First-principles data

HSE06 predicts that CdHgSnSiP4 (Ama2) (remark: doubtful: it includes the strain energy of another functional's geometry) has a mixing enthalpy with respect to Ama2 Hg2SnSiP4 and Ama2 Cd2SnSiP4 of -0.561 meV per atom. HSE06 predicts that Cd3HgSn2Si2P8 (C2) (remark: doubtful: it includes the strain energy of another functional's geometry) has a mixing enthalpy with respect to Ama2 Hg2SnSiP4 and Ama2 Cd2SnSiP4 of -0.242 meV per atom.